At the PET-MAD-S 1.6 (machine-learned potential) level, Al5Cu in P-3m1, trigonal shows a formation energy of 0.01 eV/atom.

At the GGA-PBE level, AlNbC2 in P4/mmm, tetragonal shows a formation energy of -0.08 eV/atom.

At the PET-OMat-S (machine-learned potential) level, thorium disilicide (ThSi2) in I4/mmm, tetragonal shows a formation energy of -0.27 eV/atom. Measurements on ThSi2 (phase not stated) find a formation enthalpy of -170.8 kJ/mol (298 K).

At the PW91 level, ordered CdS0.5Se0.5 in P3m1, trigonal shows a formation energy of -0.65 eV/atom.

According to GGA-PBE, ScGaO3 in R-3, rhombohedral (remark: doubtful: it includes the strain energy of another functional's geometry) has a formation energy of -2.63 eV/atom.

At the LAK level, ZrSi3O8 in P-4m2 (remark: doubtful: it includes the strain energy of another functional's geometry) shows a formation energy of -3.11 eV/atom.

According to SCAN, SnGe2Si3N8 in Pm, monoclinic (remark: doubtful: it includes the strain energy of another functional's geometry) has a formation energy of -0.59 eV/atom.

According to DFT-LDA, Ni2PdCoSi2Ge2 in Pm, monoclinic (remark: doubtful: it includes the strain energy of another functional's geometry) has a formation energy of -0.49 eV/atom.